First-principles data

1. a free-standing (110) film of 8 cation layers cut from monoclinic (P21/c) HfO2, with 3 × (O replaced by NH) on each face per 38 Å² cell: HSE06 on r2SCAN+rVV10 geometries (remark: not checked against measurements; sensitive to the arrangement of H; the k-mesh can miss a band edge) E_vac − E_CBM(bulk) averaged over both faces 0.34 eV
2. substrate-free Hf0.5Zr0.5O2 film with a thickness of 12 cation layers, cut parallel to the (011) plane of the polar Pca21 crystal, polar direction c, Hf/Zr/Hf/Zr plane sequence, 1×2 slab cell, O²⁻ addition (positive face) and removal (negative face), 1 of each per 75 Å² cell: r2SCAN+rVV10 (remark: not checked against measurements; the k-mesh can miss a band edge) electron affinity E_vac − EC (bulk EC, surface with positive bound polarization charge) 1.79 eV, electron affinity of the P− face measured from the bulk EC 1.79 eV
3. free-standing (-111) slab of monoclinic (P21/c) ZrO2 with 6 cation layers, adsorbate-free (2 × 1) surface unit cell: r2SCAN+rVV10 (remark: not checked against measurements; the k-mesh can miss a band edge) E_vac − E_CBM(bulk) averaged over both faces 3.02 eV